With HSE06, we obtain for a fluorine-for-oxygen substitution next to a hafnium-for-zirconium substitution (F_O–Hf_Zr) in monoclinic ZrO2 (charge 0, spin 1/2, on the O site with 3 Zr at a mean 2.09 Å, about C1 symmetry, nucleus: Zr with 6 O at 2.12 to 2.26 Å and 1 F at 2.23 Å, with the most spin) (remark: not checked against measurements) a quadrupole coupling eQVzz/h of ⁹¹Zr of -36.6 MHz and a field-gradient asymmetry η of 0.54.

With DD-PBE0 on HSE06 geometries, we obtain for Al on Zr's site next to N on O's site in HfZrO4 (space group Pc) (polar orthorhombic phase, Hf and Zr in alternate (001) planes, charge -1, spin 1/2, on the O site with 1 Hf and 2 Zr at a mean 2.11 Å, about C1 symmetry, nucleus: Zr with 6 O at 2.02 to 2.35 Å and 1 N at 2.25 Å, 2.25 Å from the atom with the most spin) a quadrupole coupling eQVzz/h of ⁹¹Zr of 26.0 MHz and a net spin on the atom (in its Voronoi cell) of -0.008 electrons.